DFT results

At the r²SCAN level, orthorhombic NbPt3 (#59) shows a vibrational free energy F_vib at T = 50 K of 24 meV per atom, a vibrational free energy F_vib at T = 100 K of 19 meV per atom, a vibrational free energy F_vib at T = 200 K of -4 meV per atom, a vibrational free energy F_vib at T = 298 K of -38 meV per atom, a vibrational free energy F_vib at T = 600 K of -187 meV per atom and a vibrational free energy F_vib at T = 1000 K of -445 meV per atom.

According to HSE06 + SOC, n-type carriers in orthorhombic Mg2S2SeZn (#36) has a S at carrier concentration 1e+18 cm⁻³ and T = 600 K of -394 μV/K, a S at carrier concentration 1e+19 cm⁻³ and T = 600 K of -204 μV/K and a S at carrier concentration 1e+20 cm⁻³ and T = 600 K of -66 μV/K.

According to HSE06 + SOC, holes in CdSe (R3m) has a S at carrier concentration 1e+18 cm⁻³ and T = 600 K of 600 μV/K, a S at carrier concentration 1e+19 cm⁻³ and T = 600 K of 403 μV/K, a S at carrier concentration 1e+20 cm⁻³ and T = 600 K of 213 μV/K and a S at carrier concentration 1e+21 cm⁻³ and T = 600 K of 75 μV/K.

According to r²SCAN, SrSn(PO4)2 (C2/c) (at 600 K) has a wavenumber below which vibrational modes carry 50% of the heat current of 58 cm^-1 and a wavenumber below which vibrational modes carry 90% of the heat current of 338 cm^-1.